Computed values

When orthorhombic Au2SiS3 [Cmc2_1, orthorhombic] is calculated with PBEsol, the frequency of the lowest Γ-point optical mode (negative values denote imaginary frequencies) is 31.87 cm^-1, the direction-averaged optical dielectric constant is 6.810 and the zero-frequency electronic refractive index (directional average) is 2.610. When Sc6BiAs2Se3 [C2/m] is calculated with PBEsol, the frequency of the lowest Γ-point optical mode (negative values denote imaginary frequencies) is 58.11 cm^-1. We ran PBEsol on A15 Nb3Au (+1.5% biaxial strain in the (111) plane) and found that its frequency of the lowest Γ-point optical mode (negative values denote imaginary frequencies) is 79.44 cm^-1. When orthorhombic Sr2HfS4 [Pbam, orthorhombic] (+1% uniaxial strain along [010]) is calculated with r2SCAN, the frequency of the lowest Γ-point optical mode (negative values denote imaginary frequencies) is 21.69 cm^-1, the direction-averaged optical dielectric constant is 5.370 and the zero-frequency electronic refractive index (directional average) is 2.317.